Within r2SCAN+rVV10, C11H16O3 [C2221] is found to have a distance to the next valence band of 0.00 eV. indium trichloride [R-3] was studied in r2SCAN+rVV10, where its distance to the next valence band equals 0.00 eV. Within r²SCAN, Ga2(HPO3)3·4H2O [P21] is found to have a distance to the next valence band of 0.00 eV. Au2K4IBr [P2/m] was studied in r2SCAN+rVV10, where its distance to the next valence band equals 0.22 eV.